First-principles data

We ran PBEsol on r2SCAN geometries on Be in an interstitial position (Be_i) in TiTaN2 (space group I41/amd) (ordered alloy) (remark: not checked against measurements) and found that its E_sol(Be) vs. bulk Be is 3.97 eV.